Within r²SCAN+rVV10, single Ir atom on freestanding pristine monolayer GaS (where it lands) (remark: this method missed its lab check) is found to have a vertical distance from the sheet midplane of 2.86 angstrom.